First-principles data

Q: What does r2SCAN+rVV10 give for cubic MgRu2Sb [Fm-3m]?
A: The volume per atom is 15.1 A^3/atom.

Q: What does DFT (r2SCAN) give for monoclinic Ba24Cr7TeO48 [Cm]?
A: The volume per atom is 20.4 A^3/atom.

Q: What does r2SCAN+rVV10 give for orthorhombic Y3CuGe2 [Pnma]?
A: The volume per atom is 22.6 A^3/atom.

Q: What does r2SCANh give for tetragonal Ba7Cu16MnO16 [I-42m]?
A: The volume per atom is 15.8 A^3/atom.